Simulation summary

[PBEsol] RbTeF6, (11-20) film, thickness: approx. 8 Å, indexing: ordered cell, substitution: Br for outermost F: E_vac − EF = 6.87 eV
[vdW-DF-C09] Ru2Co3, (001) film, around 13 Å thick, {110} surface in the parent cubic setting, substitutional Cu on the outermost Ru sites: E_vac − EF = 4.48 eV
[MS-PBEl] MoReSe4 (space group Pmmn, #59), sheet, 2L: E_vac − EF = 4.11 eV
[r²SCAN] (001) Sc2SbS surface (space group Pnma, #62), 19.6 Å slab: E_vac − EF = 2.43 eV
[PBEsol] (001) BaIr2 surface (space group P4332, #212), 8.4 Å slab: E_vac − EF = 3.47 eV
[N12] La3Al2Sn2 (space group Immm), (010) surface, 11.4 Å film: E_vac − EF = 3.11 eV
[HSE06] (010) Nb2TiC3 surface (space group C2/m, #12), 4.7 Å slab (remark: doubtful): E_vac − EF = 3.91 eV
[HISS] (101) VW4Si3 surface (space group I4/mcm, #140), 10.7 Å slab: E_vac − EF = 4.53 eV
[LDA] (100) MgYSn2 surface (space group I4/mmm, #139), 4.5 Å slab (remark: doubtful): E_vac − EF = 3.04 eV
[PBEsol] (100) SrPdCuAsSb surface (space group P4/nmm, #129), 6.8 Å slab: E_vac − EF = 3.94 eV
[optB88-vdW] (001) Ba3Au2Ge4 surface (space group C2/m, #12), 9.0 Å slab: E_vac − EF = 3.37 eV
[SOGGA] (101) V2Pt3Zn surface (space group P4/mmm, #123), 10.6 Å slab: E_vac − EF = 4.41 eV